First-principles data

BaCN2 [R-3m], +1% biaxial strain in the (0001) plane, other dimensions held; DFT-r2SCAN; strain-induced change in total energy: 0.938 meV/atom; ⟨σ∥⟩ (tension positive): 1.011 GPa
Br2ILi [P63/mmc], uniaxially strained by +1% along [1-100]; MACE-MPA-0 (machine-learned potential); strain-induced change in total energy: 0.168 meV/atom; applied uniaxial stress (σ > 0 for tension): 0.172 GPa
zinc-blende SZn [F-43m], uniaxially strained by -1% along [001]; PBEsol+U+D3(BJ)-ATM; strain-induced change in total energy: 0.330 meV/atom; applied uniaxial stress (σ > 0 for tension): -0.550 GPa
GeSi7 [P-43m], uniaxially strained by +2.4% along [111]; DFT-r2SCAN; strain-induced change in total energy: 6.722 meV/atom; applied uniaxial stress (σ > 0 for tension): 4.407 GPa
Ge2Si3Sn [I-4m2], uniaxially strained by +1.2% along [001]; DFT-PBEsol; strain-induced change in total energy: 0.924 meV/atom; applied uniaxial stress (σ > 0 for tension): 1.123 GPa
CdAl4As4S [R3m], -0.5% biaxial strain in the (10-10) plane; SevenNet-l3i5 (machine-learned potential); strain-induced change in total energy: 0.412 meV/atom; ⟨σ∥⟩ (tension positive): -0.551 GPa
Cl6K2RbSc [R-3], uniaxial strain ∥ [11-20]: +1.5%, transverse dimensions constant; DFT-PBEsol; strain-induced change in total energy: 0.635 meV/atom; applied uniaxial stress (σ > 0 for tension): 0.426 GPa
AgGaSe2O8 [C2/m], -3% biaxial strain in the (001) plane, other dimensions held; DFT-r2SCAN; strain-induced change in total energy: 14.80 meV/atom; ⟨σ∥⟩ (tension positive): -6.312 GPa
Ge5Si [I-4m2], +1.6% (001) biaxial strain, out-of-plane dimension fixed; GFN1-xTB (tight binding); strain-induced change in total energy: 5.873 meV/atom; ⟨σ∥⟩ (tension positive): 2.349 GPa
Ni3Si [Pm-3m], +4.5% shear strain between [110] and [001]; GFN1-xTB (tight binding); strain-induced change in total energy: 1.780 meV/atom; shearing stress: 0.922 GPa
Bi2O2Se [I4/mmm], under +4.5% shear between [001] and [110]; DFT-PBEsol; strain-induced change in total energy: 2.330 meV/atom; shearing stress: 0.964 GPa
OPdRb2Se [Imm2], under +5.4% shear between [010] and [001]; BLYP; strain-induced change in total energy: 0.866 meV/atom; shearing stress: 0.192 GPa
Ag2MgSe4Si [I-42m], uniaxially strained by -1.5% along [001]; r2SCAN+SOC; strain-induced change in total energy: 0.561 meV/atom; applied uniaxial stress (σ > 0 for tension): -0.467 GPa
Mg3Zn2Se2Te3 [R3m], +3% biaxial strain in the (10-10) plane; DFT-PBEsol; strain-induced change in total energy: 11.40 meV/atom; ⟨σ∥⟩ (tension positive): 2.105 GPa
zinc-blende BP [F-43m], uniaxially strained by +2% along [110]; BLYP; strain-induced change in total energy: 5.208 meV/atom; applied uniaxial stress (σ > 0 for tension): 6.764 GPa
Ni7Al [I4/mmm], -1.5% biaxial strain in the (100) plane; PET-OMat-S (machine-learned potential); strain-induced change in total energy: 3.930 meV/atom; ⟨σ∥⟩ (tension positive): -3.952 GPa